First-principles data

Calculations on hexagonal Ba₃IrSi₃N₃ (space group P6₃/m, No. 176) with DFT (r2SCAN) yield a density of 4.33 g/cm³, an energy above competing phases of 510 meV/atom and a cohesive energy of 4.78 eV/atom. With DFT (r2SCAN), we obtain for tetragonal Lu₂Ag₂Tl (space group P4/mbm, No. 127) a density of 11.25 g/cm³, an energy above competing phases of 31 meV/atom, a cohesive energy of 3.58 eV/atom and a states at Fermi level of 0.59 per eV per atom. With DFT (PBE), we obtain for wolframite-type indium niobate a density of 6.04 g/cm³, an energy above competing phases of -20 meV/atom and a cohesive energy of 5.86 eV/atom. With DFT (r2SCAN), we obtain for monoclinic NaNi₄O₄F (space group P2/m, No. 10) a density of 5.90 g/cm³, an energy above competing phases of 95 meV/atom and a cohesive energy of 4.62 eV/atom. With DFT (r2SCAN), we obtain for tetragonal PtIrO₄ (space group I4₁md, No. 109) a density of 11.60 g/cm³, a cohesive energy of 4.79 eV/atom and a states at Fermi level of 0.339 per eV per atom. With r²SCAN+U, we obtain for monoclinic NiMn₂TcO₆ (space group P2₁/c, No. 14) a density of 5.85 g/cm³, an energy above competing phases of 113 meV/atom and a states at Fermi level of 0.30 per eV per atom. Calculations on CsSc2F7 (space group I4/mcm) with DFT (r2SCAN) yield a density of 3.44 g/cm³, an energy above competing phases of 10 meV/atom and a cohesive energy of 5.53 eV/atom. Calculations on monoclinic magnesium hydroxychloride (Mg(OH)Cl) (space group P2₁/m, No. 11) with rev-vdW-DF2 yield a density of 2.26 g/cm³. With DFT (PBE), we obtain for LaSbTe (space group Pnma) a density of 6.77 g/cm³, an energy above competing phases of -88 meV/atom, a cohesive energy of 4.39 eV/atom and a states at Fermi level of 0.12 per eV per atom. With DFT (PBEsol), we obtain for rhombohedral KPt₃PbS₂ (space group R-3m, No. 166) a density of 9.85 g/cm³ and a states at Fermi level of 0.57 per eV per atom. With DFT (r2SCAN), we obtain for rhombohedral TaWC₂ (space group R3m, No. 160) a density of 14.91 g/cm³, an energy above competing phases of 155 meV/atom, a cohesive energy of 8.07 eV/atom and a states at Fermi level of 0.37 per eV per atom. With r²SCAN+U, we obtain for trigonal Fe₂CrO₃F₃ (space group P-3, No. 147) a density of 4.32 g/cm³ and an energy above competing phases of 58 meV/atom. Calculations on tetragonal UGeSe (space group I4/mmm, No. 139) with DFT (r2SCAN) yield a density of 9.52 g/cm³, an energy above competing phases of 6 meV/atom, a cohesive energy of 5.03 eV/atom and a states at Fermi level of 0.86 per eV per atom. In the lab, UGeSe (phase not stated) shows a density of 9.86 g/cm³ (tetragonal, calculated from lattice parameters). Calculations on orthorhombic NaV₄O₁₀ (space group Pna2₁, No. 33) with r²SCAN+U yield a density of 4.02 g/cm³ and an energy above competing phases of 29 meV/atom. Calculations on orthorhombic LiCaN (space group Pnma, No. 62) with DFT (r2SCAN) yield a density of 2.39 g/cm³, an energy above competing phases of -37 meV/atom and a cohesive energy of 3.59 eV/atom. With r²SCAN+U, we obtain for triclinic Cs₃NiO₂(O₂)₂ (space group P-1, No. 2) a density of 4.05 g/cm³ and an energy above competing phases of 15 meV/atom.